Task: estimate the r2SCAN+rVV10 result for Sr2CeO4 (space group Pbam).
Answer: area-weighted mean surface energy from the Wulff construction 1.10 J m-2, dominant facet family's share of the equilibrium crystal shape (ECS) area 31 %, flatness of the equilibrium crystal shape 1, elongation of the equilibrium crystal shape 1.17, Wulff crystal sphericity 0.93 and E_f of a 5 nm nanoparticle -3.245 eV/atom

Q: What does r2SCAN meta-GGA give for HfTa3C2 (space group P-3m1)?
A: The area-weighted mean surface energy from the Wulff construction is 2.43 J m-2, the flatness of the equilibrium crystal shape is 1, the elongation of the equilibrium crystal shape is 1.07, the Wulff crystal sphericity is 0.88 and the E_f of a 5 nm nanoparticle is -0.350 eV/atom.

Q: What does r2SCAN meta-GGA give for Mn2Co3Si (space group P63/mmc)?
A: The area-weighted mean surface energy from the Wulff construction is 2.18 J m-2, the flatness of the equilibrium crystal shape is 1.01, the elongation of the equilibrium crystal shape is 1, the Wulff crystal sphericity is 0.98 and the E_f of a 5 nm nanoparticle is -0.068 eV/atom.

Q: What does r2SCAN meta-GGA give for Sc2TiN3 (space group P-3m1, No. 164)?
A: The area-weighted mean surface energy from the Wulff construction is 1.39 J m-2, the dominant facet family's share of the equilibrium crystal shape (ECS) area is 100 %, the flatness of the equilibrium crystal shape is 1, the elongation of the equilibrium crystal shape is 1.01, the Wulff crystal sphericity is 0.81 and the E_f of a 5 nm nanoparticle is -1.966 eV/atom.

Q: What does r2SCAN meta-GGA give for scandium fluoride (space group P6/mmm, No. 191) (remark: with most of the surface rearranged)?
A: The area-weighted mean surface energy from the Wulff construction is 0.42 J m-2, the dominant facet family's share of the equilibrium crystal shape (ECS) area is 80 %, the flatness of the equilibrium crystal shape is 1, the elongation of the equilibrium crystal shape is 2.188, the Wulff crystal sphericity is 0.81 and the E_f of a 5 nm nanoparticle is -4.178 eV/atom.

Q: What does rev-vdW-DF2 give for Nb3Se2 (space group I4/mmm)?
A: The area-weighted mean surface energy from the Wulff construction is 0.53 J m-2, the dominant facet family's share of the equilibrium crystal shape (ECS) area is 72 %, the flatness of the equilibrium crystal shape is 5.31, the elongation of the equilibrium crystal shape is 1, the Wulff crystal sphericity is 0.61 and the E_f of a 5 nm nanoparticle is -0.493 eV/atom.

Q: What does r2SCAN+rVV10 give for Ag7Sn3 (space group P21/m, No. 11)?
A: The area-weighted mean surface energy from the Wulff construction is 0.876 J m-2, the dominant facet family's share of the equilibrium crystal shape (ECS) area is 21 %, the flatness of the equilibrium crystal shape is 1, the elongation of the equilibrium crystal shape is 1.06, the Wulff crystal sphericity is 0.94 and the E_f of a 5 nm nanoparticle is 0.165 eV/atom.

Task: estimate the DFT (PBEsol) result for ScFeSi (space group Pnma, No. 62).
Answer: area-weighted mean surface energy from the Wulff construction 1.926 J m-2, dominant facet family's share of the equilibrium crystal shape (ECS) area 40 %, flatness of the equilibrium crystal shape 1.03, elongation of the equilibrium crystal shape 1.25, Wulff crystal sphericity 0.92 and E_f of a 5 nm nanoparticle -0.526 eV/atom

Q: What does r2SCAN meta-GGA give for Ti4CN (space group Imma, No. 74)?
A: The area-weighted mean surface energy from the Wulff construction is 2.043 J m-2, the flatness of the equilibrium crystal shape is 1.05, the elongation of the equilibrium crystal shape is 1.03, the Wulff crystal sphericity is 0.88 and the E_f of a 5 nm nanoparticle is -0.850 eV/atom.

Task: estimate the r2SCAN+rVV10 result for AgZnGaSe3 (space group I-42d, No. 122).
Answer: area-weighted mean surface energy from the Wulff construction 0.50 J m-2, dominant facet family's share of the equilibrium crystal shape (ECS) area 56 %, flatness of the equilibrium crystal shape 1, elongation of the equilibrium crystal shape 1.09, Wulff crystal sphericity 0.917 and E_f of a 5 nm nanoparticle -0.507 eV/atom

Q: What does DFT (PBEsol) give for bilayer Ruddlesden-Popper Sr3Mo2O7 (face: (0 0 1))?
A: The area-weighted mean surface energy from the Wulff construction is 1.03 J m-2, the dominant facet family's share of the equilibrium crystal shape (ECS) area is 39 %, the flatness of the equilibrium crystal shape is 1.31, the elongation of the equilibrium crystal shape is 1, the Wulff crystal sphericity is 0.88 and the E_f of a 5 nm nanoparticle is -2.437 eV/atom.

Q: What does r2SCAN meta-GGA give for Li2In (space group Cmcm, No. 63)?
A: The area-weighted mean surface energy from the Wulff construction is 0.685 J m-2, the dominant facet family's share of the equilibrium crystal shape (ECS) area is 32 %, the flatness of the equilibrium crystal shape is 1.19, the elongation of the equilibrium crystal shape is 1.06, the Wulff crystal sphericity is 0.95 and the E_f of a 5 nm nanoparticle is -0.255 eV/atom.

Task: estimate the DFT (PBEsol) result for YAl (space group Cmcm, No. 63).
Answer: area-weighted mean surface energy from the Wulff construction 1.15 J m-2, dominant facet family's share of the equilibrium crystal shape (ECS) area 38 %, flatness of the equilibrium crystal shape 1.088, elongation of the equilibrium crystal shape 1.09, Wulff crystal sphericity 0.93 and E_f of a 5 nm nanoparticle -0.193 eV/atom

Q: What does r2SCAN+rVV10 give for ordered Hf0.5Zr1.5N (space group Amm2, No. 38)?
A: The area-weighted mean surface energy from the Wulff construction is 2.36 J m-2, the flatness of the equilibrium crystal shape is 1, the elongation of the equilibrium crystal shape is 1.05, the Wulff crystal sphericity is 0.95 and the E_f of a 5 nm nanoparticle is -1.130 eV/atom.

Q: What does r2SCAN meta-GGA give for AlIr2O6 (space group P42/mnm)?
A: The area-weighted mean surface energy from the Wulff construction is 1.93 J m-2, the dominant facet family's share of the equilibrium crystal shape (ECS) area is 44 %, the flatness of the equilibrium crystal shape is 1, the elongation of the equilibrium crystal shape is 1.09, the Wulff crystal sphericity is 0.92 and the E_f of a 5 nm nanoparticle is -1.421 eV/atom.

Q: What does r2SCAN meta-GGA give for AgHg2AlTe4 (space group I-42m, No. 121)?
A: The area-weighted mean surface energy from the Wulff construction is 0.19 J m-2, the dominant facet family's share of the equilibrium crystal shape (ECS) area is 49 %, the flatness of the equilibrium crystal shape is 1.56, the elongation of the equilibrium crystal shape is 1, the Wulff crystal sphericity is 0.88 and the E_f of a 5 nm nanoparticle is -0.264 eV/atom.